Computed values

Formula & Space group & Functional & Mean As–neighbor distance (4 nearest neighbors) [Å] & Mean P–neighbor distance (4 nearest neighbors) [Å] \\
\hline
Ga2In8AsP3Sb6 & Pm, #6 & r²SCAN & 2.680 & 2.622 \\
GaIn4AsPSb3 & Pm, #6 & r²SCAN & 2.686 & 2.617 \\